We ran DFT (r2SCAN) on a neutral Te vacancy defect in Hg2GeTe4 [#82] and found that its vacancy-induced change in total magnetic moment is 0.00 μB.

We ran DFT (r2SCAN) on DyNi4Al [#65] and found that its ρ is 8.55 g/cm³, its E_compound − E_competing phases is -25 meV/atom and its N(E_F) is 0.48 per eV per atom.

We ran hybrid DFT (HSE06) on Ra2BiFeS5 [#62] and found that its calculated band gap is 2.32 eV.

We ran hybrid DFT (HSE06) on LaCuCdP2 [P3m1] and found that its calculated band gap is 0.56 eV.